Calculated properties

Rb2Na3Br5 [C2/m] by HSE12s -> calculated smallest direct gap 5.176 eV